ordered Ta₀.₅Nb₀.₅N (#7)
functional: AM05
energy of mixing from NbN and TaN in the I41md structure: -3.215 meV/atom

TaNb3N4 (C2)
functional: LDA
remark: doubtful: it includes the strain energy of another functional's geometry
energy of mixing from NbN and TaN in the I41md structure: -2.367 meV/atom